the lanthanum manganese antimonide LaMnSb3 in Pbcm, orthorhombic was studied in r2SCAN+rVV10, where its net spin moment equals 0.65 μ_B/atom.